Calculated properties

[r²SCAN+U] Ba2CoF6(102) surface (I4/mmm, no. 139), top layer a half layer of F, then Ba: outer atoms move out from slab middle (F) = -0.39 Å
[r²SCAN+U] CrGeWO6(110) surface (P4_2nm, no. 102), top layer O (out of 3 O), then 2 O (out of 3 O) and Cr2Ge2W2O6: outer atoms move out from slab middle (O) = 0.11 Å
[r²SCAN] Ba2Al7Si(112) surface (P-4m2, no. 115), top layer 2 Al, then Ba2Al3Si: outer atoms move out from slab middle (Al) = -0.16 Å
[r²SCAN] Zn2GaPN4(110) surface (I-4, no. 82), top layer a half layer of ZnGa, then N: outer atoms move out from slab middle (Zn) = -0.27 Å, outer atoms move out from slab middle (Ga) = -0.36 Å
[r²SCAN+rVV10] LaAuSb2(100) surface (P4/nmm, no. 129), top layer LaAuSb2, then LaAuSb2: outer atoms move out from slab middle (La) = -0.20 Å, outer atoms move out from slab middle (Au) = -0.31 Å
[r²SCAN] NbV2B4(011) surface (Immm, no. 71), top layer B, then B and V: outer atoms move out from slab middle (B) = -0.13 Å
[r²SCAN] PbBiVO5(11-1) surface (C2/m, no. 12), top layer Pb, then O: outer atoms move out from slab middle (Pb) = 0.17 Å
[r²SCAN+rVV10] Au2SnF8(01-1) surface (P-1, no. 2), top layer F, then F and F: outer atoms move out from slab middle (F) = -0.03 Å
[r²SCAN] Ta10Ga6C(10-11) surface (P-31m, no. 162), top layer a half layer of Ta2C, then TaGa: outer atoms move out from slab middle (C) = -0.31 Å
[r²SCAN] Ba3LaIrO6(10-11) surface (R-3c, no. 167), top layer a half layer of Ir, then O: outer atoms move out from slab middle (Ir) = -0.35 Å
[r²SCAN+rVV10] PbSnS3(001) surface (Pnma, no. 62), top layer S, then Pb: outer atoms move out from slab middle (S) = 0.02 Å
[r²SCAN] Ti4NbBi4(100) surface (I4/m, no. 87), top layer Bi, then Ti: outer atoms move out from slab middle (Bi) = -0.01 Å
[r²SCAN+U] Na2Ni(SeO4)2·2H2O(01-1) surface (P-1, no. 2), top layer Na, then H: outer atoms move out from slab middle (Na) = -0.53 Å
[r²SCAN] rubidium dihydrogen phosphite(011) surface (P2_1/c, no. 14), top layer H, then H and O: outer atoms move out from slab middle (H) = 0.38 Å
[r²SCAN] WRh3(10-11) surface (P6_3/mmc, no. 194), top layer WRh, then 2 Rh: outer atoms move out from slab middle (W) = -0.28 Å, outer atoms move out from slab middle (Rh) = -0.09 Å
[r²SCAN] YSc3O6(111) surface (Ia-3, no. 206), top layer 3 O, then 6 O: outer atoms move out from slab middle (O) = -0.07 Å
[r²SCAN] pyrite-type iron diselenide(110) surface, top layer a half layer of Se, then FeSe and Se: outer atoms move out from slab middle (Se) = -0.10 Å
[r²SCAN] Ba2Nb2O7(010) surface (Cmc2_1, no. 36), top layer O, then BaO: outer atoms move out from slab middle (O) = -0.08 Å
[r²SCAN] Heusler Co2TiAl(110) surface, top layer Co2TiAl, then Co2TiAl: outer atoms move out from slab middle (Co) = -0.09 Å, outer atoms move out from slab middle (Ti) = -0.03 Å, outer atoms move out from slab middle (Al) = 0.04 Å
[r²SCAN] Heusler Fe2TiSn(100) surface (Fm-3m, no. 225), top layer a half layer of Fe, then TiSn: outer atoms move out from slab middle (Fe) = 0.06 Å
[r²SCAN+rVV10] Ba2GeSe4(001) surface (P2_1/m, no. 11), top layer Ba, then Se: outer atoms move out from slab middle (Ba) = -0.39 Å
[r²SCAN] BaPuO3 (Pnma), (001) surface, ending in 2 O over O: outer atoms move out from slab middle (O) = -0.56 Å
[r²SCAN] La2Ti4O11(10-1) surface (C2/c, no. 15), top layer O, then O and La: outer atoms move out from slab middle (O) = -0.14 Å
[r²SCAN+rVV10] BiSiTe3(10-17) surface (R-3, no. 148), top layer Te, then Te (out of SiTe), Si (out of SiTe), BiTe and Te: outer atoms move out from slab middle (Te) = -0.05 Å